Computed values

individual Ta adatom at the Os(0001) B-step with triangular microfacets
functional: transition-state theory on r²SCAN+rVV10
remark: this method missed its lab check on barriers
step-down hop rate per path at 25 °C: 5.9e-09 s⁻¹
step-down hop rate per path at 100 °C: 8.2e-05 s⁻¹
step-down hop rate per path at 250 °C: 4.3 s⁻¹
step-down hop rate per path at 400 °C: 1800 s⁻¹

gas-phase protolysis Ru(acac)2(CO)2 + HCl → Ru(acac)Cl(CO)2 + Hacac, Hacac: acetylacetone (enol), acac: acetylacetonate
functional: transition-state theory with Eckart tunneling on PBE0-D3(BJ)//ωB97X-D3(BJ) (ωB97X-V for some structures)
remark: the same calculation in ωB97M-V missed its lab check on rates
log10(k∞/cm³ molecule⁻¹ s⁻¹) at 100 °C: -23.1
log10(k∞/cm³ molecule⁻¹ s⁻¹) at 200 °C: -21.0
log10(k∞/cm³ molecule⁻¹ s⁻¹) at 300 °C: -19.7
log10(k∞/cm³ molecule⁻¹ s⁻¹) at 400 °C: -18.7

reaction Ir(hfac)(CO)2(g) + 4 CH3CH(CH3)OH(g) → Ir(s) + 4 CH3C(CH3)O(g) + 3/2 C2H2(g) + 4 CO(g) + 6 HF(g), hfac: hexafluoroacetylacetonate
functional: ωB97M-V with measured sublimation enthalpies
remark: this method missed its lab check
298 K reaction enthalpy: 4.32 eV

monoclinic hafnium oxide, In(Hf)–C(O) complex, charge +3, on the O site with 3 Hf at 2.04 to 2.14 Å, atom: In with 4 O at 2.03 to 2.36 Å and 1 C at 2.15 Å, part of the defect
functional: HSE06 ΔSCF on r²SCAN geometries
remark: such values missed their lab check, which had only other elements
In 3d core-level shift with respect to In_Hf in the -1 charge state: 0.99 eV

the reaction RhCp(CO)2* + O* → Rh(CO)2* + cyclo[CH(O)CHCHCHCH]* on Rh(211)
functional: harmonic transition-state theory on rev-vdW-DF2
remark: this method missed its lab check on barriers; a bond is so stretched that an adsorbate may be little more than its pieces; the barrier may be far too high, as the path may not begin at the reactant's lowest pose
log10 of the forward reaction rate per site in s⁻¹ at unit coverages and 200 °C: -6.9
log10 of the forward reaction rate per site in s⁻¹ at unit coverages and 300 °C: -3.4
log10 of the forward reaction rate per site in s⁻¹ at unit coverages and 400 °C: -0.9

beta-gallium oxide [No. 12], point defect Gd(Ga), octahedral Ga site, neutral charge state, defect concentration 1 × 10²⁰ cm⁻³
functional: r²SCAN + T-matrix and Boltzmann transport
remark: this method missed its lab check
avg. phonon-defect scattering rate (ΔIFC only, f = 1.5 THz): 3.2 ns⁻¹
avg. phonon-defect scattering rate (ΔIFC only, f = 2 THz): 24 ns⁻¹
avg. phonon-defect scattering rate (ΔIFC only, f = 3 THz): 73 ns⁻¹
avg. phonon-defect scattering rate (ΔIFC only, f = 4 THz): 72 ns⁻¹
avg. phonon-defect scattering rate (ΔIFC only, f = 6 THz): 54 ns⁻¹

•N≡Ga3 dangling bond with an added F, near the interface of Al2SiO5 on GaN(0001), 1.2 Å deep in GaN, interface 2, N-face (000-1) GaN/Al2SiO5
functional: DFT (r2SCAN)
remark: one site in one model; a metastable level in HSE06; a lower structure may be missing; the carrier is trapped on other atoms nearby; the same calculation in HSE06 missed its lab check
thermodynamic charge-state transition energy (+1/0) from the valence band top of GaN: 0.22 eV

a C dangling bond (backed by three C, a C on a Si site of the top layer) with added O near the interface of SiO2 on the polar faces of 4H-SiC (model 4), 1.1 Å into the 4H-SiC from interface 1, the Si face, (0001), of 4H-SiC against SiO2
functional: hybrid DFT (HSE06)
remark: one site in one model; the site was built around H, so may be tight; a lower structure may be missing; the defect moves or rebonds away from this site; its depth differs with its charge; not checked against measurements
detachment energy of oxygen as a free atom, with the charge state staying at -1: 5.91 eV
O removal energy referenced to the free atom at EF = Ev + Eg of 4H-SiC (positive if bound): 5.69 eV

TaN (tantalum nitride) [No. 225], isolated [100] wire in vacuum, 0.99 nm in diameter,, 32-atom Ta16N16 repeat unit
functional: RPBE on rescaled r²SCAN geometries
remark: functionals differ widely on its moments
N(EF): 0.677 states/(eV atom)

the transition state in the aqueous oxidation of the Ge-Ge bond of Ge(GeH3)3-GeH3 (a cluster model of germanium) by H2O2 with F⁻, 3 further explicit waters, etchant at 1 mol/L, its parts already together, one-step oxidation; at this point: 2 Ge-O bonds form, Ge-Ge breaks, O-O breaks and H transfer
functional: B3LYP-D4/C-PCM
distance between the central Ge and the leaving Ge: 2.543 Å
unsigned wavenumber of the imaginary mode: 517 cm^-1
length of the forming Ge–O bond: 2.545 Å
forming bond–leaving group bond angle: 51 °

bixbyite indium oxide [No. 206], O(i)–H(i) complex, spin-polarized, total moment 0 μB at charge state +1 and 1 μB at charge state 0, not the lowest-energy structure but a metastable one at charge state +1
functional: HISS
remark: a lower electronic state was found; one charge is never the lowest (negative U); one vibration describes it poorly; such barriers missed their lab check, and real ones can be far lower
classical barrier for electron capture at charge state +1 (configuration-coordinate diagram): 0.82 eV

SiCl2I2* on NiSi(010) (Ni/Si termination, cell with b < a < c)
functional: r²SCAN+rVV10//rev-vdW-DF2
remark: the same calculation in rev-vdW-DF2 missed its lab check on binding energies
adsorption Gibbs free energy ΔG_ads(T, p) at T = 200 °C and p = 10 Pa, harmonic approximation: 0.39 eV
adsorption Gibbs free energy ΔG_ads(T, p) at T = 300 °C and p = 10 Pa, harmonic approximation: 0.64 eV
adsorption Gibbs free energy ΔG_ads(T, p) at T = 400 °C and p = 10 Pa, harmonic approximation: 0.90 eV